Q: What does HSE06-D3(BJ)//r2SCAN+rVV10 with a ωB97M-V cluster correction give for the reaction O-SiH2(SiH3)* + H2O → O-SiH2(OH)* + SiH4 (co-reactant's ligand exchange; following O-H* + Si3H8 → O-SiH2(SiH3)* + SiH4; the grafted Si is bonded to one O of the surface) on α-cristobalite SiO2(101) surface with 4.9 single silanol groups/nm² (1.63 nm² surface cell) (remark: not checked against measurements)?
A: The E(pre-reaction complex) − E(surface) − E(gas-phase reactant) is -0.71 eV, the overall reaction energy ΔE (isolated reactants → isolated products) is -1.47 eV, the net energy change for adsorption plus surface reaction, starting from separated reactants and excluding product desorption is -1.76 eV and the desorption energy E_des of the gaseous product is 0.29 eV.